Task: estimate the r2SCAN+rVV10 result for Cmcm InVO₄ (011) on C2/m Al₂O₃ (100).
Answer: work of separation W_sep 0.63 J/m^2, minimum distance across the interface d_min 1.95 angstrom and interface dipole potential 0.12 eV

Task: estimate the r2SCAN+rVV10 result for Fm-3m LaMg3(100) on P63/mmc AuSn(0001).
Answer: work of separation W_sep 2.86 J/m^2, minimum distance across the interface d_min 2.62 angstrom and interfacial contact potential -1.58 eV

Q: What does r2SCAN+rVV10 give for P2₁/c As₂S₃ (010) on P3̄m1 Ge₂Sb₂Te₅ (0001)?
A: The work of separation W_sep is 0.28 J/m^2, the minimum distance across the interface d_min is 3.44 angstrom and the interface dipole potential is 0.13 eV.

Q: What does r2SCAN+rVV10 give for P6₃/mmc BN (0001) on P4₂/mnm MgF₂ (110)?
A: The work of separation W_sep is 0.27 J/m^2, the minimum distance across the interface d_min is 2.70 angstrom and the interface dipole potential is -0.14 eV.

Task: estimate the r2SCAN+rVV10 result for Cmc2₁ MoP₂ (010) on Pmc2₁ InGaN₂ (100) [wurtzite (11-20)] (remark: this method failed a lab check: work of separation).
Answer: work of separation W_sep 1.92 J/m^2

Task: estimate the r2SCAN+rVV10 result for Cd (0001)/C-terminated W₂C (110) (ζ-Fe2N type).
Answer: work of separation W_sep 1.65 J/m^2, work of adhesion (capped at twice the metal surface energy) 0.92 J/m^2, contact angle 0 deg and interfacial distance 2.22 angstrom

Task: estimate the r2SCAN+rVV10 result for Fm3̄m TaC (100) on P3̄m1 AgScSe₂ (101̄0) (remark: this method failed a lab check: work of separation).
Answer: work of separation W_sep 0.96 J/m^2

Task: estimate the r2SCAN+rVV10 result for F4̄3m InP (110) on C222₁ Y₃TaO₇ (100).
Answer: work of separation W_sep 0.94 J/m^2, minimum distance across the interface d_min 2.19 angstrom and interface dipole potential 1.95 eV

Q: What does r2SCAN+rVV10 give for Cmcm SrSn (010) on I4/mmm TiH₂ (112)?
A: The work of separation W_sep is 1.51 J/m^2, the minimum distance across the interface d_min is 2.41 angstrom and the interfacial contact potential is -1.21 eV.

Task: estimate the r2SCAN+rVV10 result for Pm3̄m SrMg (100) on I4₁/a CaZnF₄ (001) (remark: this method failed a lab check: work of separation).
Answer: work of separation W_sep 1.54 J/m^2

Task: estimate the r2SCAN+rVV10 result for In (101)/Ti-terminated Ti₂SnC (0001) (211 MAX type).
Answer: work of separation W_sep 3.13 J/m^2, work of adhesion (capped at twice the metal surface energy) 1.03 J/m^2, contact angle 0 deg and interfacial distance 2.36 angstrom

Task: estimate the r2SCAN+rVV10 result for Pnma YScO3(110) on Fdd2 PdF4(100).
Answer: work of separation W_sep 1.94 J/m^2, minimum distance across the interface d_min 1.99 angstrom and interface dipole potential -2.71 eV

Q: What does r2SCAN+rVV10 give for P6₃/mmc MnAs (101̄0) on Pm3̄m YPd₃ (100)?
A: The work of separation W_sep is 2.58 J/m^2, the minimum distance across the interface d_min is 2.38 angstrom and the interfacial contact potential is 0.10 eV.

Task: estimate the r2SCAN+rVV10 result for F4̄3m BAs (111)B on Fm3̄m K₂PtCl₆ (111).
Answer: work of separation W_sep 0.66 J/m^2, minimum distance across the interface d_min 1.81 angstrom and interface dipole potential 0.09 eV

Task: estimate the r2SCAN+rVV10 result for P6̄m2 TaN (101̄0) on I4̄2d CuInTe₂ (001) (remark: this method failed a lab check: work of separation).
Answer: work of separation W_sep 0.45 J/m^2

Q: What does r2SCAN+rVV10 give for C2/m NbSb₂ (001) on Cc Cu₂GeS₃ (010) (remark: this method failed a lab check: work of separation)?
A: The work of separation W_sep is 2.34 J/m^2.